DFT results

H⁻ + PO(OH)₂⁺ ion-pair channel of gas-phase H₃PO₃ under electron impact, parent molecule: phosphonic acid / PBE0-D3(BJ)//ωB97X-D3(BJ) (remark: not checked against measurements) / thermochemical threshold energy at 0 K: 11.34 eV
the gas-phase dissociative ionization e⁻ + TaF5(SMe2) → TaF4(SMe2) + F⁺ + 2 e⁻ / r2SCAN-D4//ωB97X-D3(BJ) (remark: not checked against measurements) / thermochemical threshold energy at 0 K: 23.85 eV
Br⁻ + SnF₃⁺ ion-pair channel of gas-phase SnF₃Br under electron impact / B2GP-PLYP-D3(BJ)//ωB97X-D3(BJ) (remark: not checked against measurements) / thermochemical threshold energy at 0 K: 9.97 eV
the gas-phase dissociative ionization e⁻ + CrCl → Cr⁺ + Cl + 2 e⁻ / B2GP-PLYP-D3(BJ)//ωB97X-D3(BJ) (remark: not checked against measurements) / thermochemical threshold energy at 0 K: 10.61 eV
gas-phase electron-impact dissociative ionization GeH₃(SH) + e⁻ → H⁺ + GeH₂(SH) + 2e⁻ / PBE0-D3(BJ)//ωB97X-D3(BJ) (remark: not checked against measurements) / thermochemical threshold energy at 0 K: 16.93 eV
gas-phase ion-pair formation e⁻ + CrCp → Cr⁺ + Cp⁻ + e⁻ / B2GP-PLYP-D3(BJ)//ωB97X-D3(BJ) (remark: not checked against measurements) / thermochemical threshold energy at 0 K: 7.45 eV
gas-phase electron-impact dissociative ionization GeBr₂I + e⁻ → Br⁺ + GeBrI + 2e⁻ / r2SCAN-D4//ωB97X-D3(BJ) (remark: not checked against measurements) / thermochemical threshold energy at 0 K: 13.61 eV
the gas-phase dissociative ionization e⁻ + SnMe3(NMe2) → SnMe3⁺ + NMe2 + 2 e⁻ / B2GP-PLYP-D3(BJ)//ωB97X-D3(BJ) (remark: not checked against measurements) / thermochemical threshold energy at 0 K: 9.04 eV
gas-phase dissociative ionization e⁻ + SiF3(OEt) → SiF2(OEt)⁺ + F + 2 e⁻ / ωB97M-V//ωB97X-D3(BJ) (remark: not checked against measurements) / thermochemical threshold energy at 0 K: 14.64 eV
gas-phase dissociative electron attachment e⁻ + SiMe2(SiMe3) → SiMe2 + SiMe3⁻ / CCSD(T)//ωB97X-D3(BJ) (remark: not checked against measurements) / thermochemical threshold energy at 0 K: 1.44 eV
the gas-phase ion-pair formation e⁻ + ZnCl(OAc) → ZnCl⁻ + OAc⁺ (rearranged) + e⁻ / r2SCAN-D4//ωB97X-D3(BJ) (remark: not checked against measurements) / thermochemical threshold energy at 0 K: 9.98 eV
the gas-phase dissociative ionization e⁻ + Sn(tBu)(NMe2) → Sn(NMe2) + tBu⁺ + 2 e⁻ / B2GP-PLYP-D3(BJ)//ωB97X-D3(BJ) (remark: not checked against measurements) / thermochemical threshold energy at 0 K: 8.65 eV
H⁻ production by DEA to gas-phase Si(O)H₂ with Si(O)H as the neutral fragment / ωB97M-V//ωB97X-D3(BJ) (remark: not checked against measurements) / thermochemical threshold energy at 0 K: 2.74 eV
gas-phase electron-impact dissociative ionization ZrCl₄ + e⁻ → Cl⁺ + ZrCl₃ + 2e⁻ / CCSD(T)//ωB97X-D3(BJ) (remark: not checked against measurements) / thermochemical threshold energy at 0 K: 17.78 eV
gas-phase ion-pair formation e⁻ + Nb(NtBu)F → NbF⁻ + NtBu⁺ (rearranged) + e⁻ / PBE0-D3(BJ)//ωB97X-D3(BJ) (remark: not checked against measurements; a ground state's spin is unsure) / thermochemical threshold energy at 0 K: 10.39 eV
the gas-phase dissociative ionization e⁻ + Rh(acac)(C4H6) → Rh(acac) + 1,3-C4H6⁺ + 2 e⁻, acac: acetylacetonato, ligand: butadiene / r2SCAN-D4//ωB97X-D3(BJ) (remark: not checked against measurements; a ground state's spin is unsure) / thermochemical threshold energy at 0 K: 12.01 eV
gas-phase dissociative electron attachment e⁻ + GaMe(tBu) → Ga(tBu) + CH3⁻ / r2SCAN-D4//ωB97X-D3(BJ) (remark: not checked against measurements) / thermochemical threshold energy at 0 K: 1.63 eV
the gas-phase dissociative electron attachment e⁻ + As(SiH3)3 → As(SiH3)2 + SiH3⁻ / CCSD(T)//ωB97X-D3(BJ) (remark: not checked against measurements) / thermochemical threshold energy at 0 K: 1.47 eV
F⁻ production by DEA to gas-phase ScF₃ with ScF₂ as the neutral fragment / ωB97M-V//ωB97X-D3(BJ) (remark: not checked against measurements) / thermochemical threshold energy at 0 K: 3.44 eV
dissociative attachment process e + ZrHCl₂ → H + ZrCl₂⁻ in the gas phase / CCSD(T)//ωB97X-D3(BJ) (remark: not checked against measurements) / thermochemical threshold energy at 0 K: 1.53 eV
the gas-phase dissociative ionization e⁻ + Ge(NMe2) → Ge + NMe2⁺ + 2 e⁻ / CCSD(T)//ωB97X-D3(BJ) (remark: not checked against measurements; an atom's spin-orbit lowering may be too small; a ground state's spin is unsure; the ion is taken intact, though it has a lower isomer) / thermochemical threshold energy at 0 K: 12.18 eV
gas-phase ion-pair formation e⁻ + AlMe(NCO) → Al(NCO)⁺ + CH3⁻ + e⁻ / ωB97M-V//ωB97X-D3(BJ) (remark: not checked against measurements) / thermochemical threshold energy at 0 K: 10.53 eV
gas-phase EI fragmentation Ga(OH₂) + e⁻ → [H₂O]⁺ + Ga + 2e⁻ / CCSD(T)//ωB97X-D3(BJ) (remark: not checked against measurements) / thermochemical threshold energy at 0 K: 12.70 eV
the gas-phase dissociative electron attachment e⁻ + AlOF → AlO + F⁻ / CCSD(T)//ωB97X-D3(BJ) (remark: not checked against measurements) / thermochemical threshold energy at 0 K: 2.65 eV